Computed values

formula; space group; method; reflectance (450 nm) [%]; reflectance (550 nm) [%]; reflectance (633 nm) [%]; reflectance (650 nm) [%]
Ba2PdAg2; C2/m; r²SCAN; 41; 43; 48; 48
WRh3Zn2; P4/mmm; r²SCAN; 54; 61; 60; 60
ScZnAlGe2; P3m1; r²SCAN; 55; 45; 48; 49
Ca2Ga2Al; C2/m; r²SCAN; 57; 54; 54; 55
Y3Mg4Ni4; Immm; r²SCAN; 63; 59; 63; 64
V5Mn4Ir; P4/mmm; r²SCAN; 49; 49; 53; 54
BaCu5AgP2; P4/mmm; r²SCAN; 36; 46; 45; 43
Ba3AgGa4; Pmmn; r²SCAN; 49; 51; 52; 53